formula  symmetry  case  theory  remark  result
HfZr2O6  C2  [100] axis strained uniaxially by -1.2%  GGA-PBEsol  -  total energy per atom referenced to zero strain 0.474 meV/atom; tension-positive uniaxial stress -0.432 GPa
LaSbN2I2  Pmm2  under an applied pressure of 1 GPa  vdW-DF  doubtful  D(E) averaged from about 0.2 eV below to about 0.2 eV above EF 0.499 states/eV per atom
defect chalcopyrite mercury gallium selenide  I-4  biaxially strained by +2% in the (001) plane  PET-MAD-S 1.6 (machine-learned potential)  -  total energy per atom referenced to zero strain 2.704 meV/atom; mean in-plane stress σ∥ (positive = tensile) 0.814 GPa
Cu3CoNi2P3  Amm2  -  PET-OMat-S (machine-learned potential)  -  lowest ω_opt(Γ) (< 0 if imaginary) 87.42 1/cm
MoNbN2  P3m1  at 10 GPa  GGA-PBEsol  -  cell volume per atom 12 Å^3/atom
ordered Hf0.5Zr0.5O2  Pmmn  [100] axis strained uniaxially by -1%  SevenNet-0 (machine-learned potential)  -  cell volume per atom 11 Å^3/atom
InBTeF4  F-43m  at the lattice parameters of InBSeF4  GGA-PBE  -  average nearest-neighbour interatomic distance 1.889 Å; average of the 20 shortest interatomic distances from the Te site 3.106 Å
AlB5P6  Cm  [100] axis strained uniaxially by -1.6%  GFN1-xTB (tight binding)  -  electron band mass 0.47 m_e